[DFT (PBEsol)] PbN3Br (Pnma): atomic volume = 18.5 Å³/atom